Computed values

## PH3 adsorbed on bare Rh(111), coverage 1.01 per nm², intact
vdW-DF2 results
remark: at best metastable, as a reacted form is lower in r2SCAN+rVV10
shortest bond from adsorbate P to surface Rh: 2.27 Å